Calculated properties

An ordered monolayer of the alcohol C18H38O (R-OH → RO* + ½ H2, R = octadecyl) on bare Au(111) surface (3.92 molecules per nm², 2 per cell) was studied in rev-vdW-DF2 (remark: without the herringbone reconstruction), where its number of gauche bonds in the tails equals 0 per cell, its mean number of bonds to the surface equals 2 per molecule and its mean bond length from the molecule's O to the surface's Au equals 2.29 Å.
An ordered monolayer of the phosphonic acid C8H19O3P (R-PO(OH)2 → RPO3* + H2, R = octyl) on bare Rh(111) (4.6 molecules per nm², 2 per cell) was studied in rev-vdW-DF2, where its number of gauche bonds in the tails equals 0 per cell, its mean number of bonds to the surface equals 3 per molecule and its mean bond length from the molecule's O to the surface's Rh equals 2.03 Å.